Computed values

bare Ge(100) in the p(2×2) buckled-dimer reconstruction, Cl atom (in ClH2Si; bonded to Si) of reacted SiH2Cl2 (split into ClH2Si (on Ge) and Cl (on Ge)), θ = 0.78 nm⁻² | r²SCAN ΔSCF on r²SCAN+rVV10 geometries (remark: not checked against measurements; other products may be lower) | Cl 2p3/2 core-level shift (CLS) from the line of Cl bound to Si in gas-phase SiH2Cl2 -2.07 eV | initial-state Cl 2p3/2 chemical shift referenced to Si-bonded Cl in the free SiH2Cl2 molecule -0.10 eV | final-state term of ΔBE(Cl 2p3/2) vs. gas-phase SiH2Cl2 (reference Cl bonded to Si) -1.97 eV
free-standing brookite TiO2(001) slab with 7 cation layers, clean slab, indexed to a 9.2 × 5.4 × 5.1 Å bulk cell | one-shot HSE06 on r²SCAN+rVV10 orbitals and geometries (remark: not checked against measurements; one-shot gaps come out too wide in this compound; the k-mesh can miss a band edge) | electron affinity χ (two-surface average) 3.91 eV | calculated energy band gap (counting any surface states) 4.32 eV
amorphous form of InGaZnO4, H atom (neighbours In at 1.81 Å (which has 4 O), In at 1.98 Å (3 O); nearest O at 2.94 and 3.11 Å) at an O vacancy holding one H (charge 0; as H on metal; the missing O was bonded to 2 In and 1 Zn; nearest metals In at 1.9 Å, In at 2.2 Å, Zn at 2.4 Å, Ga at 3.4 Å and Ga at 3.6 Å) | HSE06 on r²SCAN geometries (remark: a learned potential made the glass; it may ionize in a larger cell; this form is never the stable one in HSE06) | atomic s spin population ρs in the PAW sphere 0.008 electrons
V_O near the a-Al2O3/a-In3GaZn2O8 interface, 1.3 Å into the amorphous Al2O3 from interface 1, total charge +1, reaction: H in the O vacancy → the vacancy + H on a nearby anion | HSE06 + transition-state theory with a kT/h prefactor (remark: one path at one site in one model; an end point may not be fully relaxed; not checked against measurements) | zero-point-corrected log10 of the reverse reaction rate in s⁻¹ at 125 °C 0.7 | zero-point-corrected log10 of the reverse reaction rate in s⁻¹ at 400 °C 5.9
Si–Si bond rupture in aqueous medium with OH⁻ as the etching species (silicon represented by the cluster SiF3–Si(SiH3)3), microsolvated by 3 extra waters, 1 mol/L etchant, associative route | ωB97M-V/C-PCM//B3LYP-D4 (remark: this method missed its lab check; in ωB97M-V/SMD it lies below a neighboring minimum, so is no barrier from that side) | Gibbs free energy of TS3 (H transfer) relative to the separated reactants at 25 °C -51.8 kJ/mol
an isolated pair of neutral Sr and Sb atoms, lowest electronic state found, spin-unrestricted | scalar-relativistic r²SCAN | net number of unpaired spins at a separation of 0.7 Å 1 | net number of unpaired spins at a separation of 0.8 Å 1 | net number of unpaired spins at a separation of 0.9 Å 1 | net number of unpaired spins at a separation of 1 Å 1 | net number of unpaired spins at a separation of 1.1 Å 1 | net number of unpaired spins at a separation of 1.2 Å 1
c-indium oxide, interstitial oxygen, most stable geometry for each charge state | DFT-HSE06 (remark: not checked against measurements) | charge-state +1 relaxation volume, Fermi level pinned to the valence band edge 9.8 Å³ | relaxation volume for q = +1, EF at the CBM 15.8 Å³
clean Mo(110), C atom (bonded to 3 H and N; 5.1 Å above the adsorbate-free surface's top heavy atom; one of 4 alike) of intact adsorbed Sn(NMe2)4, θ = 0.89 nm⁻² | PBEsol ΔSCF on r²SCAN+rVV10 geometries (remark: its lab check passed, but had no case like this; at best metastable, as a reacted form is lower; the hole is probably overscreened in this small cell; a charge-transfer final state, so the main line may lie higher) | carbon 1s electron binding energy below the Fermi level after calibration against a single experimental peak 285.58 eV
Rh grown pseudomorphically on V(110) | RPBE (remark: the same calculation in r2SCAN+rVV10 missed its lab check on wetting) | formation energy per atom of monolayer 1 relative to the unstrained bulk metal (negative = wetting) -0.78 eV | incremental formation energy per atom of layer 2 vs. unstrained bulk metal 0.47 eV | incremental formation energy per atom of layer 3 vs. unstrained bulk metal 0.19 eV | Δγ for the first monolayer, bulk-metal reference -1.93 J/m² | mean adatom binding energy in the first ML, gas-phase atom reference (positive = bound) 5.76 eV | energy of the substrate-capped first monolayer relative to the uncapped overlayer, per film atom 0.52 eV
reaction Ge(GeH3)F2-GeH3 + H2O (Ge-Ge cleavage, aqueous, Ge cluster model), microsolvated by 3 additional waters, in pure water, direct adduct-free channel | LC-ωPBE-D3(BJ)/SMD//B3LYP-D4 (remark: this method missed its lab check; the change with temperature is unreliable; ωB97M-V's barriers for Ge and SiGe are far above those from measured etch rates) | log10 of the Eyring rate constant per bond (s⁻¹) in pure water at 80 °C -12.0 | log10 of the Eyring rate constant per bond (s⁻¹) in pure water at 160 °C -8.9
the gas-phase reaction Si(CH3)3(OCH3) + Si(CH3)(OSiH3)3 → Si(CH3)4 + Si(OCH3)(OSiH3)3, second reactant: a molecular model of a methyl; surface modeled: a low-k organosilicate | ωB97M-V//ωB97X-D3(BJ) (remark: not checked against measurements) | enthalpy of the singlet transition state relative to the separated reactants at 298 K 220.5 kJ/mol
peroxide defect formed by hole self-trapping (charge state +2) in amorphous In-Ga-Zn-O (In:Ga:Zn = 2:1:1), averaged over sites at the valence band maximum | DFT-r2SCAN (remark: a learned potential made the glass; not checked against measurements, and a related check on crystals missed) | transition level (0/2+) below Ec 1.22 eV | transition level (0/2+) above Ev 0.01 eV